skutterudite CoAs3 / r2SCAN / lattice contribution to the thermal conductivity at 300 K (directional average, single isotope per element, r2SCAN + BTE): 23.49 W/m-K / fractional four-phonon contribution to the inverse lifetime of heat-carrying phonons at 300 K from Boltzmann transport theory at the r2SCAN level: 4 %
La2CrO6 (C2/c) / r2SCAN / lattice contribution to the thermal conductivity at 300 K (directional average, single isotope per element, r2SCAN + BTE): 2.01 W/m-K / fractional four-phonon contribution to the inverse lifetime of heat-carrying phonons at 300 K from Boltzmann transport theory at the r2SCAN level: 24 %
wolframite InTaO4 (P2/c) / r2SCAN / lattice contribution to the thermal conductivity at 300 K (directional average, single isotope per element, r2SCAN + BTE): 12.75 W/m-K / fractional four-phonon contribution to the inverse lifetime of heat-carrying phonons at 300 K from Boltzmann transport theory at the r2SCAN level: 4 %
Y2MgCBr4 (R-3m), temperature: 300 / r2SCAN+rVV10 / lattice contribution to the thermal conductivity at 300 K (directional average, single isotope per element, r2SCAN + BTE): 5.25 W/m-K / fractional four-phonon contribution to the inverse lifetime of heat-carrying phonons at 300 K from Boltzmann transport theory at the r2SCAN level: 8 % / mean free path above which phonons carry half of the heat at 300 K (Boltzmann transport, r²SCAN): 22.5 nm
trirutile MgTa2O6, temperature: 300 / r2SCAN / lattice contribution to the thermal conductivity at 300 K (directional average, single isotope per element, r2SCAN + BTE): 6.06 W/m-K / fractional four-phonon contribution to the inverse lifetime of heat-carrying phonons at 300 K from Boltzmann transport theory at the r2SCAN level: 15 % / mean free path above which phonons carry half of the heat at 300 K (Boltzmann transport, r²SCAN): 20.3 nm
NaZn3ScS5 (P-3m1), temperature: 300 / r2SCAN / lattice contribution to the thermal conductivity at 300 K (directional average, single isotope per element, r2SCAN + BTE): 6.46 W/m-K / r2SCAN average phonon linewidth-to-frequency ratio at 300 K: 1.6 % / off-diagonal share of the lattice thermal conductivity at 300 K from r2SCAN Boltzmann transport: 3 % / fractional four-phonon contribution to the inverse lifetime of heat-carrying phonons at 300 K from Boltzmann transport theory at the r2SCAN level: 10 % / mean free path above which phonons carry half of the heat at 300 K (Boltzmann transport, r²SCAN): 31.4 nm
SrGeOSe2 (P212121) / r2SCAN / lattice contribution to the thermal conductivity at 300 K (directional average, single isotope per element, r2SCAN + BTE): 1.08 W/m-K / fractional four-phonon contribution to the inverse lifetime of heat-carrying phonons at 300 K from Boltzmann transport theory at the r2SCAN level: 8 %
NaLiV2O6 (C2/c) / r2SCAN / lattice contribution to the thermal conductivity at 300 K (directional average, single isotope per element, r2SCAN + BTE): 2.57 W/m-K / fractional four-phonon contribution to the inverse lifetime of heat-carrying phonons at 300 K from Boltzmann transport theory at the r2SCAN level: 23 %